We ran r²SCAN+rVV10 on tetragonal (P42/nmc) ZrO2 co-doped with Ga on 6.25% and Sc on 6.25% of the cation sites, with compensating vacancies on 3.12% of the O sites (0 GPa, Zr28Ga2Sc2O62 quasirandom supercell, single configuration) and found that its Born effective charge Z* of Ga (average) is 3.26 e, its Born effective charge Z* of Zr (average) is 5.37 e, its Born effective charge Z* of Sc (average) is 3.95 e and its Born effective charge Z* of O (average) is -2.66 e.
When wurtzite GaN with Zn on 8.33% of the cation sites and O on 8.33% of the anion sites (0 GPa, Ga44Zn4N44O4 quasirandom supercell, single configuration) is calculated with r²SCAN+rVV10, the mean Z*⊥(Ga), perpendicular to c is 2.64 e, the mean Z*zz of Ga (z ∥ c) is 2.77 e, the mean Z*⊥(Zn), perpendicular to c is 1.95 e, the mean Z*zz of Zn (z ∥ c) is 2.07 e, the mean Z*⊥(N), perpendicular to c is -2.59 e and the mean Z*zz of N (z ∥ c) is -2.72 e.
When B-substituted wurtzite GaN (20.8% cation-site substitution) (0 GPa, Ga38B10N48 quasirandom supercell, single configuration) is calculated with r²SCAN+rVV10, the mean Z*⊥(Ga), perpendicular to c is 2.61 e, the mean Z*zz of Ga (z ∥ c) is 2.78 e, the mean Z*⊥(B), perpendicular to c is 2.42 e, the mean Z*zz of B (z ∥ c) is 2.28 e, the mean Z*⊥(N), perpendicular to c is -2.57 e and the mean Z*zz of N (z ∥ c) is -2.68 e.
We ran r²SCAN+rVV10 on ZrO2:Ga (6.25 cat%) in the monoclinic P21/c phase with compensating V_O on 1.56% of sites (0 GPa, Zr30Ga2O63 quasirandom supercell, single configuration) and found that its Born effective charge Z* of Ga (average) is 3.50 e, its Born effective charge Z* of Zr (average) is 5.26 e and its Born effective charge Z* of O (average) is -2.62 e.
We ran r²SCAN+rVV10 on In-substituted wurtzite GaN (8.33% cation-site substitution) ((0001) growth plane, -3% biaxial strain, disorder represented by a single quasi-random Ga44In4N48 supercell) and found that its mean Z*⊥(Ga), perpendicular to c is 2.60 e, its mean Z*zz of Ga (z ∥ c) is 2.78 e, its mean Z*⊥(In), perpendicular to c is 2.72 e, its mean Z*zz of In (z ∥ c) is 2.86 e, its mean Z*⊥(N), perpendicular to c is -2.61 e and its mean Z*zz of N (z ∥ c) is -2.79 e.
We ran r²SCAN+rVV10 on Lu-substituted wurtzite GaN (16.7% cation-site substitution) ((0001) growth plane, -1% biaxial strain, disorder represented by a single quasi-random Ga40Lu8N48 supercell) and found that its mean Z*⊥(Ga), perpendicular to c is 2.66 e, its mean Z*zz of Ga (z ∥ c) is 2.78 e, its mean Z*⊥(Lu), perpendicular to c is 2.86 e, its mean Z*zz of Lu (z ∥ c) is 3.13 e, its mean Z*⊥(N), perpendicular to c is -2.69 e and its mean Z*zz of N (z ∥ c) is -2.84 e.
We ran r²SCAN+rVV10 on wurtzite GaN with Sc on 50% of the cation sites, with the dopants filling whole columns along c (stress-free, Ga24Sc24N48 cell) and found that its mean Z*⊥(Ga), perpendicular to c is 2.78 e, its mean Z*zz of Ga (z ∥ c) is 2.78 e, its mean Z*⊥(Sc), perpendicular to c is 3.07 e, its mean Z*zz of Sc (z ∥ c) is 3.30 e, its mean Z*⊥(N), perpendicular to c is -2.93 e and its mean Z*zz of N (z ∥ c) is -3.04 e.